{"compound": "InSb3Se6", "space_group": "P21/m", "method": "r2SCAN meta-GGA", "bulk modulus K [GPa]": 19}
{"compound": "Cs2HgSnTe4", "space_group": "I-42m", "method": "r2SCAN+rVV10", "bulk modulus K [GPa]": 19}
{"compound": "Mn3(PO4)2", "space_group": "P21/c", "method": "r2SCAN+rVV10", "bulk modulus K [GPa]": 94}
{"compound": "HfTi2N2", "space_group": "R-3m", "method": "r2SCAN meta-GGA", "bulk modulus K [GPa]": 219}
{"compound": "CaZnSi", "space_group": "P-6m2", "method": "r2SCAN meta-GGA", "bulk modulus K [GPa]": 60}
{"compound": "Sn2Te2Se", "space_group": "Pnma", "method": "r2SCAN+rVV10", "bulk modulus K [GPa]": 27}
{"compound": "AuSn3Se2", "space_group": "I4/mmm", "method": "r2SCAN meta-GGA", "bulk modulus K [GPa]": 60}
{"compound": "Ti5MoN6", "space_group": "C2/m", "method": "DFT (PBEsol)", "bulk modulus K [GPa]": 313}
{"compound": "Al2Se3", "space_group": "P-3m1", "method": "r2SCAN+rVV10", "bulk modulus K [GPa]": 40}
{"compound": "Ge3Te4", "space_group": "R-3m", "method": "r2SCAN meta-GGA", "bulk modulus K [GPa]": 30}
{"compound": "LaCu4", "space_group": "I-4m2", "method": "r2SCAN meta-GGA", "bulk modulus K [GPa]": 94}
{"compound": "ScPdPt6", "space_group": "P4/mmm", "method": "r2SCAN meta-GGA", "bulk modulus K [GPa]": 232}
{"compound": "Ti3W2MoB4", "space_group": "Amm2", "method": "r2SCAN meta-GGA", "bulk modulus K [GPa]": 267}
{"compound": "KV3O7", "space_group": "Pmmn", "method": "r2SCAN+U", "bulk modulus K [GPa]": 33}
{"compound": "Ta4Os", "space_group": "R-3m", "method": "r2SCAN meta-GGA", "bulk modulus K [GPa]": 246}
{"compound": "Hg5SeS4", "space_group": "P3m1", "method": "r2SCAN+rVV10", "bulk modulus K [GPa]": 59}
{"compound": "PrGa4", "space_group": "Imma", "method": "r2SCAN meta-GGA", "bulk modulus K [GPa]": 71}
{"compound": "CaMn2F6", "space_group": "I4/mmm", "method": "r2SCAN+U", "bulk modulus K [GPa]": 106}
{"compound": "ZnInAlS4", "space_group": "I-4", "method": "r2SCAN+rVV10", "bulk modulus K [GPa]": 47}
{"compound": "URuSb2", "space_group": "P4/nmm", "method": "r2SCAN+rVV10", "bulk modulus K [GPa]": 88}
{"compound": "ScHf3N4", "space_group": "C2/m", "method": "r2SCAN meta-GGA", "bulk modulus K [GPa]": 264}
{"compound": "Mn13Al4Ge2Sb2O28", "space_group": "C2/m", "method": "r2SCAN+U", "bulk modulus K [GPa]": 141}
{"compound": "MoGa26As27", "space_group": "F-43m", "method": "r2SCAN meta-GGA", "bulk modulus K [GPa]": 73}
{"compound": "CaTb2Se4", "space_group": "Pnma", "method": "r2SCAN+rVV10", "bulk modulus K [GPa]": 59}
{"compound": "MnAm2N3", "space_group": "Immm", "method": "r2SCAN meta-GGA", "bulk modulus K [GPa]": 160}
{"compound": "SrMnSbF", "space_group": "P4/nmm", "method": "r2SCAN meta-GGA", "bulk modulus K [GPa]": 50}
{"compound": "Er4AlS2", "space_group": "Cmcm", "method": "r2SCAN meta-GGA", "bulk modulus K [GPa]": 82}
{"compound": "Zr2ZnN", "space_group": "Cmcm", "method": "r2SCAN meta-GGA", "bulk modulus K [GPa]": 150}
{"compound": "Y16MgRu15O48", "space_group": "P-1", "method": "r2SCAN meta-GGA", "bulk modulus K [GPa]": 200}
{"compound": "Y3WO7", "space_group": "C2221", "method": "r2SCAN meta-GGA", "bulk modulus K [GPa]": 156}
{"compound": "SrIr", "space_group": "Cmcm", "method": "r2SCAN+rVV10", "bulk modulus K [GPa]": 66}
{"compound": "LiPd6Pt", "space_group": "Fm-3m", "method": "r2SCAN meta-GGA", "bulk modulus K [GPa]": 170}